formula	lab value	theory	density of states within about 0.4 eV of the Fermi level [states/eV per atom]	largest spin moment on one atom [μB]
B2 MnZn	Mn0.50Zn0.50 (alloy, β1, CsCl type, Pm-3m): ordered moment 3.4 μB (for Mn, canted, total Mn moment, neutron diffraction)	PW91	0.617	3.356